Calculated properties

compound	case	theory	remark	result
gas-phase addition of H₂S to MoO₂Cl₂ to form MoO(OH)(SH)Cl₂	-	r²SCAN-D4//ωB97X-D3(BJ)	not checked against measurements	enthalpy of activation at 298 K (singlet pathway, from separated reactants) 65.6 kJ mol⁻¹
gas-phase conversion of Co(CH₂CHCH₂)(CO)₃ to Co(OOH)(CO)₃ via protonolysis by H₂O₂ with release of CH₃CHCH₂	-	r²SCAN-D4//ωB97X-D3(BJ)	the same calculation in ωB97M-V missed its lab check on activation energies	enthalpy of activation at 298 K (singlet pathway, from separated reactants) 68.3 kJ mol⁻¹
the gas-phase protolysis SiBr4 + CH3C(O)OH → SiBr3OC(CH3)(O) + HBr	-	PBE0-D3(BJ)//ωB97X-D3(BJ)	the same calculation in ωB97M-V missed its lab check on activation energies; part of the path wasn't followed, so the barrier may be higher	enthalpy of activation at 298 K (singlet pathway, from separated reactants) 48.2 kJ mol⁻¹
abstraction Al(CH₃)₂Cl(g) + CF₃(g) → Al(CH₂)(CH₃)Cl(g) + CHF₃(g)	-	ωB97M-V//ωB97X-D3(BJ)	this method missed its lab check on activation energies	298 K activation enthalpy for the doublet channel measured from the separated-reactant asymptote 30.3 kJ mol⁻¹
gas-phase protolysis WH2Cp2 + HBr → WHCp2Br + H2	-	PW6B95-D3(BJ)//ωB97X-D3(BJ)	the same calculation in ωB97M-V missed its lab check on activation energies	enthalpy of activation at 298 K (singlet pathway, from separated reactants) 82.1 kJ mol⁻¹
gas-phase conversion of SiH₂I₂ to SiH₂BrI via protonolysis by HBr with release of HI	-	CCSD(T)//ωB97X-D3(BJ)	the same calculation in ωB97M-V missed its lab check on activation energies; its basis overbinds saddles with such heavy atoms, so the barrier is probably too low	enthalpy of activation at 298 K (singlet pathway, from separated reactants) 147.4 kJ mol⁻¹
gas-phase silylation Cu(iPr-amd) + SiHCl3 → Cu(SiCl3) + HiPr-amd	HiPr-amd: N,N'-diisopropylacetamidine, iPr-amd: N,N'-diisopropylacetamidinate	PBE0-D3(BJ)//ωB97X-D3(BJ)	not checked against measurements; the saddle lies below the separated products	enthalpy of activation at 298 K (singlet pathway, from separated reactants) -57.4 kJ mol⁻¹
gas-phase abstraction Ti(N(CH3)2)2Cl2 + H → Ti(CH3NCH2)(N(CH3)2)Cl2 + H2	-	PBE0-D3(BJ)//ωB97X-D3(BJ)	the same calculation in ωB97M-V missed its lab check on activation energies	298 K activation enthalpy for the doublet channel measured from the separated-reactant asymptote 1.6 kJ mol⁻¹